Computed values

third transition state in the aqueous cleavage of the Si-O bond of SiF3-OSi(CH3)3 (a cluster model of a silylated oxide or low-k film) by HF, 3 further explicit waters, etchant at 1 mol/L, associative path; at this point: Si-O breaks and H transfer | ωB97M-V/SMD//B3LYP-D4 | Si-O Wiberg bond order (bond to the leaving group): 0.04 | intrinsic atomic orbital charge on the central Si: 2.05 e | intrinsic atomic orbital charge on the leaving O: -0.90 e
tetragonal CaCu2P2 (I4/mmm), DFT-r2SCAN optimised crystal structure | LAK | product ρλ of resistivity and mean free path (constant mean free path, along a): 38.3 ×10⁻¹⁶ Ω m² | product ρλ of resistivity and mean free path (constant mean free path, along c): 31.2 ×10⁻¹⁶ Ω m² | product ρλ of resistivity and mean free path (constant mean free path, from the conductivity's mean over directions): 35.6 ×10⁻¹⁶ Ω m²
monoclinic InGaZnO4 (P2/m), nitrogen interstitial (N_i), cation-ordered cell, M = 0 μB at charge +5, M = 1 μB at charge +4 | DD-r2SCAN (remark: a lower electronic state was found; one charge is never the lowest (negative U); an unsure charge correction; such values missed their lab check) | emission width at 0 K (electron capture at charge +5): 0.47 eV
low-cristobalite SiO2(101) with 4.9 single silanol groups per square nanometre, reaction Mg-O-H* + HfCl4 → Mg-O-HfCl3* + HCl (next cycle's ligand exchange; following O-H* + MgCp2 → O-Mg(C5H5)* + CpH and then O-Mg(C5H5)* + H2O → O-Mg(OH)* + CpH; the grafted Mg is bonded to two O and one OH of the surface), surface supercell of 1.63 nm² | HSE06-D3(BJ)//r2SCAN+rVV10 (remark: not checked against measurements; the reference surface relaxed to a lower form) | reaction energy (from the separated reactants to the separated products, at the best site found): -0.33 eV